DFT results

Calculations on the Zn(Ti) defect in TiSi2 (P3_212, no. 153) (1/9 substitution) with r2SCAN yield a lattice constant a of 4.711 angstrom, a lattice constant c of 6.564 angstrom, a ⟨d⟩ from the doped site to its 10 NNs of 2.750 angstrom and a relative change in mean atomic volume of 0.434 %.

With PBEsol, we obtain for Au3W (Fm-3m, no. 225) a volume of 16.8 Å³/atom.

Calculations on CoHf2Si2 (010) (C2/m, no. 12) (7.7 Å thick film) with HSE06 yield an electron work function of 4.38 eV.

With PET-MAD-S 1.6 (machine-learned potential), we obtain for a neutral Cu vacancy in SrMgCu2 (P63/mmc) (32-atom cell, from the pure elements) an E_f of 0.38 eV.

With PBEsol, we obtain for the Mn(Cr) defect in CrHfN (P4/nmm, no. 129) (1/8 substitution) an electronic DOS in a window of about ±0.4 eV centered on the Fermi energy of 0.490 states/eV per atom, a spin polarization P close to the Fermi level of 0.40 %, a total spin magnetic moment of the cell of 0.407 μ_B and a largest atomic spin magnetic moment of 0.421 μ_B.

Calculations on WTa8 (100) (I4/mmm, no. 139) (9.8 Å thick film) with r2SCAN yield a specific surface energy of 2.72 J m-2.

With SevenNet-0 (machine-learned potential), we obtain for Ga2Cd3La2 (C2/m, no. 12) a B0 of 54 GPa.

With PBEsol, we obtain for Al3Ca2 (Fdd2, no. 43) a formation energy of -0.25 eV/atom.